dissociation of adsorbed RhH(PF₃) into adsorbed Rh(PF₃) and H on the Al/Rh-terminated RhAl(110) surface; rev-vdW-DF2 (remark: this method puts whole depositions too far uphill); surface reaction energy ΔE, each adsorbate in its own cell: 0.25 eV
transfer of one chlorine atom from adsorbed Mo(NH₃)Cl₃ to the Mo/N-terminated β-Mo₂N(001) surface to leave adsorbed Mo(NH₃)Cl₂; RPBE//rev-vdW-DF2; ETS − EIS, with the adsorbed reactant as initial state: 0.00 eV
Si-for-Hf substitution at the (010)-plane 180° ferroelectric domain wall in o-phase (Pca2_1) HfO₂, DW type: tetragonal pattern conserved with no polar-layer offset, charge: 0, defect position in nonpolar parent cell: (0, 0, 0), DW area per defect: 53 Å², DW motion: O stays in its cation tetrahedron; r2SCAN+rVV10 (remark: not checked against measurements); clean-wall barrier for an equal wall area: 0.264 eV
Cu self-diffusion along the Σ27 (115)[1-10] symmetric tilt grain boundary in fcc Cu; RPBE (remark: the same calculation in r2SCAN missed its lab check); Cu vacancy formation energy: 0.75 eV; formation energy of the Cu self-interstitial atom (SIA): 1.27 eV
the reaction Sc(N(CH3)2)2* + H* → Sc(N(CH3)2)* + HN(CH3)2* on Al/Sc-terminated Al3Sc(111); optB88-vdW//rev-vdW-DF2 (remark: the same calculation in rev-vdW-DF2 missed its lab check; the saddle is only one stage's, and another may be higher; DFT didn't follow the whole path); activation energy Ea (reference: reactants adsorbed separately): 1.37 eV
InCp adsorbed on hydroxylated α-Al2O3(0001), with 15.3 bridging OH per nm², coverage 0.73 per nm², intact; HSE06-D3//r2SCAN+rVV10 (remark: not checked against measurements); E_ads (negative for stable adsorption): -0.68 eV
H/Ge(111), band of the scissor of AsH2 bonded to Ge (one mode per cell) at the reacting site after the step AsH3(g) + H* → AsH2* + H2(g) (at a surface Ge atom), A_cell = 1.2 nm²; GGA-PBEsol (remark: not checked against measurements; the product may have lower forms); infrared intensity I⊥ (per cell, field perpendicular to the surface plane): 0.7 km/mol
GeS₂ in non-crystalline form, reaction Ge-S + HF → Ge-F + H-S of one molecule with one Ge-S bond, minimum over the sampled bonds of this type; rev-vdW-DF2 on r2SCAN+rVV10 geometries (remark: barely checked against measurements; a learned potential made the glass; probably about 0.2 eV too low, to judge by coupled cluster on molecules; the molecule may have easier ways to react; includes a lasting rearrangement of the glass; a higher saddle may lie on the way); ETS (vs. free gas + empty glass): 0.00 eV
EtOH adsorbed on 4H-SiC(0001), with one H on each top Si atom, coverage 1.02 per nm², intact; RPBE-D3//r2SCAN+rVV10 (remark: not checked against measurements); E_ads (negative for stable adsorption): -0.24 eV
a single Pt adatom at an A step (with a square microfacet) of Pt(111); transition-state theory on RPBE with PBEsol's prefactor (remark: the same calculation in r2SCAN+rVV10 missed its lab check on barriers); terrace hopping rate per path at 25 °C: 6.5e+07 s⁻¹; terrace hopping rate per path at 100 °C: 5.2e+08 s⁻¹; terrace hopping rate per path at 250 °C: 5.4e+09 s⁻¹; terrace hopping rate per path at 400 °C: 2e+10 s⁻¹
saturated GaAs(110) with one Ga–OH bond per topmost Ga and one As–H bond per topmost As, band of the As-H stretch of AsH bonded to three Ga (6 modes per cell), A_cell = 1.4 nm²; rev-vdW-DF2; avg. bond length (stretching bonds): 1.521 Å
clean m-HfO₂(1̄11), ligand transfer O* + NbF5 → O-NbF4* + F*, which hands F to a top Hf atom (originally bonded to 6 O), A = 1.31 nm² per surface cell; transition-state theory on r2SCAN+rVV10 (remark: not checked against measurements; a higher saddle may lie on the way); log10 k (k in s⁻¹) at 150 °C, starting from the adsorbed state: 7.0; log10 k (k in s⁻¹) at 250 °C, starting from the adsorbed state: 8.0; log10 k (k in s⁻¹) at 350 °C, starting from the adsorbed state: 8.7
the gas-phase dissociative ionization e⁻ + SiH2(NCO) → SiH2 + NCO⁺ + 2 e⁻; B2GP-PLYP-D3(BJ)//ωB97X-D3(BJ) (remark: not checked against measurements); thermochemical threshold Eth(0 K): 15.89 eV
Ir(CH2CHCH2)(CO) adsorbed on Ir(111); rev-vdW-DF2 (remark: this method missed its lab check); formation energy relative to Ir(s), CH₄(g), H₂O(g) and H₂(g): 3.61 eV
GaP, V_P, defects of charge +1 at 1×10²⁰ cm⁻³, 300 K, single-mode relaxation time approximation, no scattering by free electrons or holes; HSE06 (partly with r2SCAN force constants) + T-matrix and Boltzmann transport (remark: the same calculation in r2SCAN missed its lab check on dopants that give free carriers; the defect's scattering is probably a little low; a lower structure may have been missed; this charge state may not be the stable one; rough, as an atom is too loosely held to be harmonic); frequency below which phonons contribute 50% of κL: 1.8 THz; MFP below which phonons contribute 50% of the lattice thermal conductivity: 67 nm
Ga-P bond-breaking step in wet etching of GaP (modeled by the GaCl₂(H₂O)-PH₂ cluster) by liquid water, hydrolysis pathway, in pure water, 3 extra water molecules treated explicitly; ωB97M-V/SMD//B3LYP-D4 (remark: this method missed its lab check; the metal has fewer neighbors than in many solids, so may react far more easily than its film; the metal may hold too few waters; ωB97M-V's barriers on metals are below measured ones); gas-phase electronic component of the free-energy barrier at 25 °C: 67.2 kJ/mol; solvation part of ΔG_act (continuum model, T = 25 °C): 3.0 kJ/mol; zero-point energy contribution to the Gibbs free energy of activation at 25 °C: -10.3 kJ/mol; thermal enthalpy part of the Gibbs energy barrier at 25 °C: -3.6 kJ/mol; entropic barrier −TΔS‡ at 25 °C: 7.5 kJ/mol
(101) surface of α-cristobalite SiO₂ with a single-silanol density of 4.9 nm⁻², C atom (in C5MoO5; bonded to O and Mo; C-O 1.15 Å, C-Mo 2.04 Å; one of 4 alike) of the adsorbed product of the step Mo(CO)6 → Mo(CO)5* + CO, areal coverage of 0.61 per square nanometer; HSE06 ΔSCF on r2SCAN+rVV10 geometries (remark: not checked against measurements; the product may have lower forms); core-level C 1s binding-energy shift (relative to C bonded to O and Mo in gaseous hexacarbonylmolybdenum): -1.10 eV
bare NiAl(110), surface Al atom (bonded to 6 Ni and 4 Al, and to S of the adsorbate; level with the adsorbate-free surface's top heavy atom; one of 2 alike) beside adsorbed atomic S, coverage 1.08 per nm²; r2SCAN ΔSCF on r2SCAN+rVV10 geometries (remark: its lab check passed, but had no case like this; its calibration, in a metal, may not carry over); Al 2p3/2 XPS peak position on a Fermi-referenced binding-energy scale calibrated with one measured line: 72.78 eV
interstitial Al atom in amorphous hydrogenated silicon carbonitride, a-SiCN:H, containing 21 at.% H, averaged over the lowest-energy site in each cell; r2SCAN meta-GGA (remark: not checked against measurements; the glass is a bond-switching model; the guest binds to a flaw of the glass in some cells); (+1/+3) CTL above the VBM: 0.09 eV
gas-phase reaction TaEt5 → TaHEt4 + C2H4; transition-state theory on ωB97M-V (remark: not checked against measurements; the saddle lies below the separated products); log10 of the high-pressure-limit rate constant in s⁻¹ at 200 °C: 2.1; log10 of the high-pressure-limit rate constant in s⁻¹ at 300 °C: 3.9; log10 of the high-pressure-limit rate constant in s⁻¹ at 400 °C: 5.3
the aqueous equilibrium [Ru(NH2OH)(H2O)5]³⁺ ⇌ [Ru(NH2OH)(OH)(H2O)4]²⁺ + H⁺, ligand, in any protonation state: hydroxylamine; ωB97M-V/SMD//B3LYP-D4 with 12 explicit outer waters (remark: this method missed its lab check; the method's mean absolute error on like measurements is 1.6 log units; a structure keeps a stray imaginary mode); dissociation constant (pKa, 25 °C): -0.8; standard Gibbs free energy of reaction at 25 °C: -4.4 kJ/mol
the reaction cyclo[C(CH2CH3)(O)CHCHCHCH]* → (EtCp)* + O* on Rh(111); harmonic transition-state theory on r2SCAN+rVV10//rev-vdW-DF2 (remark: the same calculation in rev-vdW-DF2 missed its lab check on barriers; the slab's lower magnetic state isn't used); log10(kf/s⁻¹) at 200 °C: 9.0; log10(kf/s⁻¹) at 300 °C: 9.7; log10(kf/s⁻¹) at 400 °C: 10.2; log10 of the reverse rate constant in s⁻¹ at 300 °C, per site at unit coverages: -1.1
Si-alloyed polar Pca2₁ HfO₂ with Si on 6.25% of cation sites, Hf₃₀Si₂O₆₄ SQS (one configuration), (111) film strained biaxially by -1%, collective polarization reversal, anions crossing the cation planes, Pbcm-mediated; GGA-PBEsol (remark: the same calculation in r2SCAN+rVV10 missed its lab check; real films switch at far lower fields); theoretical intrinsic coercivity from the steepest slope of the polarization-reversal path, forward: 20.7 MV/cm; backward intrinsic coercive field (maximum-slope estimate from the switching path): 22.5 MV/cm
SiCl₄ adsorbed on fluorinated rutile TiO₂(110) with 5.2 terminal and 5.2 bridging F per nm², molecularly adsorbed at 0.87 per nm²; ωB97M-V//r2SCAN+rVV10 (remark: not checked against measurements; depends on the slab's thickness; the surface is metastable, as it has a lower form); E_ads (negative for stable adsorption): -0.40 eV